First-principles data

Compound & Symmetry & System & Functional & Remark & Result \\
\hline
K2TlPO4 & Imm2 & (001) plane strained biaxially by -0.75% & HSE06 hybrid DFT & - & V/N 17.5 Å³ per atom \\
PtS & P42/m & (100) plane strained biaxially by -2% & r2SCAN meta-GGA & - & elastic strain energy 10.46 meV/atom; average in-plane stress (tensile positive) -4.920 GPa \\
CdBeTiSe4 & I-4 & - & SCAN & doubtful: it includes the strain energy of another functional's geometry & formation energy from the elements -0.86 eV/atom \\
Ca10N4SeS3 & P1 & - & HSE06 hybrid DFT & - & theoretical energy band gap 2.31 eV \\
TiNi4Au & F-43m & - & OFR2 & - & formation energy from the elements -0.33 eV/atom \\
SrNiH6 & R-3m & - & DFT (PBEsol) & - & elastic constant C13 26.03 GPa; elastic constant C33 63.37 GPa; elastic constant C44 24.54 GPa; median energy of optical transitions 4.305 eV; Poisson's ratio (Hill) 0.242; polycrystalline longitudinal sound velocity 4.622 km/s \\
Mg2Hg2S3Se & R3m & - & DFT-LDA & - & harmonic average of the effective mass of holes over crystal directions 0.143 m_e \\
rorisite (CaFCl) & - & - & DD-r2SCANH & - & theoretical energy band gap 9.25 eV \\
RuCuAl2 & Imm2 & - & RPA@r2SCAN & doubtful: it includes the strain energy of another functional's geometry & formation energy from the elements -0.32 eV/atom \\
Ca5Pt4 & C2/m & (001) plane strained biaxially by +2.25% & SevenNet-0 (machine-learned potential) & - & elastic strain energy 4.387 meV/atom; average in-plane stress (tensile positive) 1.310 GPa \\
BiPTe2S4 & P1 & - & DFT (PBEsol) & doubtful & harmonic average of the effective mass of holes over crystal directions 0.886 m_e \\
h-WO3 & P6/mmm & (11-20) plane strained biaxially by +2% & r2SCAN meta-GGA & doubtful & harmonic average of the effective mass of holes over crystal directions 1.912 m_e \\